Formula, Space group, Functional, Mixing energy relative to Ba₃Al₂GeSi and Ba₃Ga₂GeSi in the C2/c structure [meV/atom]
Ba₆Al₃GaGe₂Si₂, P1, MACE-MPA-0 (machine-learned potential), -0.202